Simulation summary

With transition-state theory on r²SCAN+rVV10, we obtain for the reaction Ru(dmbd)(CO)2* + H2 → Ru(dmbd)(CO)2(H2) (which leaves the surface) on amorphous HfO2 slab with a coverage of 6.7 OH nm⁻², holding the Ru(dmbd)(CO)2 fragment left when Ru(dmbd)(CO)3 loses CO (surface cell area 1.19 nm², p = 10 Pa) (remark: not checked against measurements; one patch of a glass that a learned potential made; the precursor's own reaction is doubtful) a log₁₀ of the net reaction rate per surface site (s⁻¹) at 150 °C, side reactions ignored of -4.2, a log₁₀ of the net reaction rate per surface site (s⁻¹) at 250 °C, side reactions ignored of -2.6, a log₁₀ of the net reaction rate per surface site (s⁻¹) at 350 °C, side reactions ignored of -1.5 and a log₁₀ of the net reaction rate per surface site (s⁻¹) at 450 °C, side reactions ignored of -0.7.